Simulation summary

O-precovered Mo(110) (10.7 O per nm²) with adsorbed OH, 1.12 nm² cell
functional: rev-vdW-DF2
remark: the layer has a lower arrangement that the search missed
net QTAIM charge on the adsorbate: -0.53 e
work function shift upon adsorption: -0.36 eV
highest-frequency harmonic mode of the adsorbate: 3592 cm-1

α-quartz SiO2, C_i center, net spin 0 μB at charge +2 and 1 μB at charge +1
functional: DD-r2SCAN
remark: the same atoms are lower as another defect; one charge is never the lowest (negative U); such values missed their lab check
vertical luminescence energy for conduction-band electron capture, initial defect charge +2: 3.49 eV
vertical photoionization energy for electron emission from charge state +1: 10.50 eV
E_em for hole capture at q = +1 (vertical, if radiative): 0.08 eV
vertical excitation energy from the VBM to the defect level, initial charge state +2: 7.09 eV

amorphous HfO2 with 6.7 OH per nm², reaction O-H* + Ru(EtCp)2 → O-Ru(EtCp)* + EtCpH (Ru(EtCp)2 = bis(ethylcyclopentadienyl)ruthenium) at a full inhibitor layer of acetylacetone (enol) (bound by Hacac + OH* → C5H7O2* + H2O; 3.3 per nm²), less one molecule per cell,, 1.19 nm² cell, gas at 10 Pa
functional: transition-state theory on rev-vdW-DF2//r2SCAN+rVV10
remark: not checked against measurements; a higher saddle may lie on the way; from a constrained structure, not a true saddle; one patch of a glass that a learned potential made; with estimated vibrations
log10 of the reverse rate constant in s⁻¹ at 250 °C: 8.0
base-10 logarithm of the reactive sticking coefficient, 250 °C: -30.2

elementary step SiN(CH3)2* → N(CH3)2* + Si* on the Si-terminated (110) surface of Mo5Si3
functional: r2SCAN+rVV10//rev-vdW-DF2
remark: the same calculation in rev-vdW-DF2 missed its lab check
activation energy (E_a) relative to the adsorbed reactant state: 1.19 eV

IrO2F⁺ → F⁺ + IrO2 in the gas phase
functional: ωB97M-V//ωB97X-D3(BJ)
remark: not checked against measurements
dissociation energy (T = 0 K): 10.47 eV

the gas-phase reaction GeF4(SMe2) → GeF4 + Me2S
functional: a collision-limit estimate on CCSD(T)//PBE0-D3(BJ)
remark: not checked against measurements; at the collision or kT/h limit
log10(k∞,max/s⁻¹) at 200 °C: 13.0
log10(k∞,max/s⁻¹) at 300 °C: 13.1

InGaZnO4 (amorphous, low density, 5.53 g/cm³), O atom (bonded to 1 In, 2 Ga and 1 Zn; 3.63 Å from the defect) at interstitial H (charge +1; as a hydroxyl; nearest metals Ga at 2.3 Å, Zn at 2.6 Å, Zn at 2.7 Å, Ga at 2.9 Å and In at 3.1 Å)
functional: r2SCAN
remark: not checked against measurements; a learned potential made the glass; without the cell's charged background, about 0.2 eV higher per unit of positive charge; with the core hole its sign may differ
initial-state oxygen 1s core-electron binding energy minus its mean value in the film without defects: 0.34 eV
O 1s binding energy shift in the initial-state approximation, relative to the same atom without the defect: 0.16 eV

a-Al2O3 (7.2 OH/nm²), reaction C3H7O* + H* → iPrOH at a full inhibitor layer of isopropanol (bound by iPrOH + OH* → C3H7O* + H2O; 3.6 per nm²), 1.11 nm² cell
functional: transition-state theory on optB88-vdW//r2SCAN+rVV10
remark: r2SCAN+rVV10 missed its lab check on layers' densities and losses; one patch of a glass that a learned potential made; the slab has a lower form
Arrhenius E_a,fwd at 250 °C: 0.75 eV
log10 of the forward reaction rate constant in s⁻¹, T = 250 °C: 5.4
log10 of the reverse rate constant in s⁻¹ at 250 °C: 9.3
activation energy from the local Arrhenius slope for gaseous product desorption at 250 °C: 1.11 eV
log10 k_des (k_des in s⁻¹) for the gaseous product at 250 °C: 6.9

coherent epitaxial Pb film on Zr(0001), 1 monolayer
functional: r2SCAN+rVV10
remark: the slab's magnetism may be an artefact
work function: 4.52 eV
shortest interfacial bond length to substrate Zr: 3.31 Å
top-layer spin magnetic moment per atom (Hirshfeld, absolute value): 0.00 Bohr magnetons

reaction Rh(cod)Cp(g) + 1/4 CH3OH(g) → Rh(s) + cod(g) + CpH(g) + 1/4 CO(g), cod: 1,5-cyclooctadiene
functional: rev-vdW-DF2
remark: this method missed its lab check, putting depositions too far uphill
ΔE_elec of reaction: 0.65 eV
free energy of reaction, ΔG_r, at 200 °C and a partial pressure of 1 bar for each gas: -0.31 eV
free energy of reaction, ΔG_r, at 300 °C and a partial pressure of 1 bar for each gas: -0.50 eV
free energy of reaction, ΔG_r, at 400 °C and a partial pressure of 1 bar for each gas: -0.68 eV

CoSi2 (Fm-3m, #225), single Co self-diffusion hop by the vacancy mechanism, 3.76 Å jump with fractional vector 0, 0.5, 0.5
functional: RPBE + a wind-force scattering model
remark: the same calculation in r2SCAN missed its lab check; its sign is often wrong in transition metals; the jump passes through an intermediate minimum
wind effective valence times resistivity, K, with the current parallel to the atomic jump (negative sign for a wind force along the electron flow): -535 uOhm cm

H interstitial near the Si(001) interface with HfO2, 0.6 Å into the Si from interface 1, the upper (001) face of Si against HfO2, bonded to 1 O at charge +1, bonded to 1 Hf + 1 Si at charge -1, Fermi level at the VBM of Si, against H2 molecules
functional: HISS
remark: one site in one model; not checked against measurements
defect formation energy in charge state 0: 1.20 eV
defect formation energy in charge state -1: 1.96 eV

Ru (0001), bare, reaction Ru(chd)(CO)3 → Ru(chd)(CO)2* + CO* (Ru(chd)(CO)3 = tricarbonyl(1,3-cyclohexadiene)ruthenium) at a full inhibitor layer of ethanol (bound by EtOH → C2H5O* + ½ H2; 5.7 per nm²), less one molecule per cell,, 1.57 nm² cell
functional: optB88-vdW//r2SCAN+rVV10
remark: not checked against measurements; the inhibitors move aside, over an unknown barrier; the top may be a constrained point on the way into the layer
transition-state energy relative to the separated reactants: 0.40 eV
change in transition-state energy due to the inhibitor (inhibited − uninhibited, most favorable site on each): 3.63 eV

HI adsorbed on bare RuAl(110), coverage 1.00 per nm², intact
functional: vdW-DF2
remark: the same calculation in r2SCAN+rVV10 missed its lab check; at best metastable, as a reacted form is lower in r2SCAN+rVV10
energy of adsorption, negative when adsorption is favorable: -0.46 eV

In-Ga-Zn oxide (amorphous, 1:2:1 metal atomic ratio), Ga atom (bonded to 4 O; 3.01 Å from the defect) at interstitial H (charge -1; as H on metal; nearest metals Ga at 1.5 Å, Ga at 2.7 Å, In at 2.8 Å, Ga at 3.0 Å and Ga at 3.0 Å)
functional: LAK on r2SCAN geometries
remark: such values missed their lab check; a learned potential made the glass; usually not the lowest form at this charge; includes a lasting rearrangement of the glass
⁷¹Ga quadrupolar coupling constant C_Q: -10.8 MHz

La- and F-doped o-HfO2 (Pca2₁), La on 3.12% of cation sites and F on 1.56% of anion sites, stress-free, one quasi-random Hf31LaO63F cell
functional: r2SCAN
tr(ε^S)/3 (static, relative): 22.0
clamped static relative permittivity along a (long axis): 19.6
clamped static relative permittivity along b: 23.9
κ along the polar axis c (static, fixed strain): 22.5

Cu (111), bare, bis(ethylcyclopentadienyl)ruthenium adsorbed on a full inhibitor layer of hexanethiol (bound by HexSH → C6H13S* + ½ H2; 6.1 per nm²), 1.48 nm² cell
functional: transition-state theory on optB88-vdW//r2SCAN+rVV10
remark: not checked against measurements; with estimated vibrations
log10(k_des/s⁻¹) for molecular desorption at 150 °C: 12.7

a-ZrO2, reaction Zr-O + HCl → Zr-Cl + H-O of one molecule with one Zr-O bond, at one 2.05 Å bond picked as typical, with the attacked Zr bonded to 7 O, and the leaving O to 3 Zr at angles of 98° and 140° to the bond
functional: r2SCAN+rVV10
remark: this method missed its lab check on reaction energies; a learned potential made the glass; other bonds change too; the search is unsure in glasses with a metal; the molecule falls apart with no barrier; the attacked bond doesn't fully break; includes a lasting rearrangement of the glass
Gibbs free energy of reaction at 25 °C with each gas at 1 bar: 1.87 eV
Gibbs free energy of reaction at 400 °C with each gas at 1 bar: 2.49 eV
Gibbs free energy of reaction at 900 °C with each gas at 1 bar: 3.30 eV

bare rutile SnO2(110), ordered monolayer of the thiol C8H18S (R-SH → RS* + H*, R = octyl, H* on a surface anion), 2.33 molecules per nm², 1 per cell
functional: rev-vdW-DF2
remark: not checked against measurements; sensitive to the slab's thickness
SAM formation energy per molecule vs the unfunctionalized surface and gas-phase precursor (negative if exothermic): -2.54 eV
reaction energy per unit area relative to the uncoated surface and gas-phase molecules (negative = favorable): -5.9 eV/nm²

electron-impact ion-pair formation from gas-phase CH2FBr giving CHFBr⁺ and H⁻
functional: B2GP-PLYP-D3(BJ)//ωB97X-D3(BJ)
remark: not checked against measurements
0 K thermochemical threshold energy: 11.92 eV

AlN (P6_3mc, #186), inversion boundary (IDB* model) with (10-10) boundary plane, with 10×10²⁰ free electrons per cm³
functional: r2SCAN
remark: not checked against measurements
fault energy per unit area: 237 mJ/m²

otherwise H-terminated Si(001)-(2×1), reaction SiH2* → Si* + H2(g) (elimination from an adsorbed fragment; the group's H leaves with one of its own H atoms) bridging the two atoms of one dimer (Si and Si), 2.36 nm² cell
functional: HSE06-D3(BJ)//r2SCAN+rVV10
remark: not checked against measurements
E_rxn to fully separated products: 1.76 eV
surface reaction energy excluding product desorption: 1.70 eV
energy cost of desorbing the gaseous product from the surface: 0.06 eV

In-Ga-Zn oxide (amorphous, 2:2:1 metal atomic ratio), Ga atom (bonded to 5 O; 3.63 Å from the defect) at interstitial H (charge -1; as H on metal; nearest metals Ga at 1.7 Å, Zn at 1.7 Å, In at 3.0 Å, Ga at 3.0 Å and In at 3.2 Å)
functional: LAK on r2SCAN geometries
remark: such values missed their lab check; a learned potential made the glass; usually not the lowest form at this charge; includes a lasting rearrangement of the glass
⁷¹Ga quadrupolar coupling constant C_Q: 16.5 MHz

zinc-blende GaP (F-43m, #216), (V_Ga–V_P) defect complex, charge -1, spin 1/2, about Cs symmetry, nucleus: P with 4 Ga at 2.33 to 2.38 Å, 2.33 Å from the atom with the most spin, mean of 2 alike
functional: r2SCAN on HSE06 geometries
remark: this charge is never the stable one; the isotropic part lacks core polarization
isotropic hfcc a(³¹P): 31.4 MHz
dipolar ³¹P hyperfine coupling T (A∥ = A_iso + 2T): 9.75 MHz